hexagonal Fe6Si2B (P-62m, No. 189), (11-20) facet / r²SCAN / surface energy per unit area: 2.37 J m-2
rhombohedral Mn2Cu3Ga (R-3m, No. 166), (20-25) facet / r²SCAN / surface energy per unit area: 1.84 J m-2